Calculated properties

Calculations on Cu6ZnGe in #187 with DFT-r2SCAN (remark: metallic, and in good metals electrons carry most of the heat) yield an electronic heat conductivity λe at room temperature by the Wiedemann–Franz–Lorenz law of 100 W/mK, a B/G ratio of 3.10, a longitudinal speed of sound of 4.87 km s⁻¹, a shear-wave speed cs of 2.31 km s⁻¹, an average sound velocity of 2.60 km s⁻¹, a Debye temperature θD of 337 K and a κ_min of 1.0 W/mK.

Calculations on Sc4CoAu in #15 with DFT-r2SCAN yield an average net Bader charge per Sc atom of 1.31 e, an average net Bader charge per Co atom of -2.39 e and an average net Bader charge per Au atom of -2.87 e.